First-principles data

silver tin antimonide Ag$_2$SnSb (#11), neutral Ag on the Sn site, 32-atom supercell, elemental reference states; r2SCAN-L (remark: doubtful: it includes the strain energy of another functional's geometry); ΔE$_f$: 0.04 eV
Mn-Pt-Sn compound Mn$_2$Pt$_9$Sn (#123), neutral Sn on the Mn site, 24-atom supercell, elemental reference states; MACE-MPA-0 (machine-learned potential); ΔE$_f$: 0.12 eV